First-principles data

Calculations on the (11-22) surface plane of hexagonal ErFe4B [P6/mmm] with r²SCAN yield a workfunction of 3.82 eV.
Calculations on the (321) surface plane of tetragonal Zr5AlPb2 [I4/mcm] with r²SCAN yield a workfunction of 3.82 eV.
With r²SCAN, we obtain for the (10-12) surface of Zr5Pb3 [P63/mcm] a workfunction of 4.02 eV.
With r²SCAN, we obtain for the (10-13) surface plane of trigonal Nd3N2 [P-3m1] a workfunction of 2.46 eV.
Calculations on the (110) surface of WSi [P213] with r²SCAN yield a workfunction of 4.87 eV.
With PBEsol, we obtain for the (100) surface of Mg3NiRh2 [Cmmm] (no spin) a workfunction of 4.16 eV.
Calculations on the (10-10) surface plane of rhombohedral Au6Cd8Al [R-3] with r²SCAN yield a workfunction of 4.38 eV.
Calculations on the (110) surface plane of cubic CsAg3Te3 [Pm-3n] with r²SCAN yield a workfunction of 4.32 eV.
With r²SCAN, we obtain for the (10-12) surface plane of trigonal YTi2N3 [P-3m1] a workfunction of 2.17 eV.
With r²SCAN, we obtain for the (01-13) surface of Nb4W2Mo3 [P-3m1] a workfunction of 4.57 eV.
With r²SCAN, we obtain for the (101) surface of Ta4SiB [P4/mcc] a workfunction of 3.70 eV.
Calculations on the (01-12) surface of Sb3Te2 [R-3m] with r²SCAN+rVV10 yield a workfunction of 4.29 eV.
With r²SCAN, we obtain for the (11-20) surface plane of rhombohedral Hf3Ti2Al3 [R-3m] a workfunction of 4.34 eV.
With r²SCAN, we obtain for the (001) surface plane of monoclinic Ni3ZnB2 [C2/m] (no spin) a workfunction of 3.74 eV.
Calculations on the (001) surface plane of tetragonal Mo5B3 [I4/mcm] with r²SCAN yield a workfunction of 4.50 eV.
Calculations on the (010) surface plane of orthorhombic Sc3Zn2Al [Cmmm] with r²SCAN+rVV10 yield a workfunction of 3.80 eV.